Simulation summary

- SrMn(AsO$_4$)$_2$ in No. 12: r2SCAN+U net spin moment 0.00 μ_B/atom
- intermetallic Zr$_8$Co$_2$Rh in No. 12: r²SCAN net spin moment 0.00 μ_B/atom